DFT results

[PET-OMat-S (machine-learned potential)] Ir2AuCu21 in P2/m: wavenumber of the lowest-lying optical phonon at the Brillouin zone centre (negative if imaginary) = 48.18 1/cm
[rev-vdW-DF2] HSbSe2 in C2/m: me* = 0.33 m_e
[r²SCAN] FeMn in Pmma (remark: doubtful): a-axis lattice constant = 3.889 Å, lattice parameter b = 2.456 Å, unit-cell edge length c = 4.237 Å, theoretical density = 9.091 g/cm3, mean NN distance = 2.400 Å, min. NN distance for Fe = 2.400 Å
[PET-MAD-S 1.6+D3(BJ) (machine-learned potential)] Sc2H2ClBr3 in P3m1: isotropic shear modulus μ (Hill approximation) = 22.96 GPa, Hill-averaged Young's modulus = 56.95 GPa, c11 = 131.1 GPa, c12 = 33.97 GPa, c13 = 6.70 GPa, c33 = 38.43 GPa